First-principles data

- potassium lutetium pyrophosphate (KLuP₂O₇) in P2₁/c: r2SCAN pressure coefficient of the band gap dE_g/dP 85.5 meV/GPa, computed change in band gap per unit volumetric strain -3.03 eV, bulk modulus (K) 35.4 GPa